First-principles data

[ωB97X-D3(BJ)] gaseous GaH2(OMe)⁻, doublet, anion of: dihydrido(methoxo)gallium: Hirshfeld spin population on the methoxo ligand = 0.09